Simulation summary

At the r2SCAN+SOC level, a neutral Sb vacancy in Au2Ga2Sb (space group P63/mmc) (30-atom cell) shows an electronic DOS in a window of about ±0.4 eV centered on the Fermi energy of 0.338 states/eV per atom.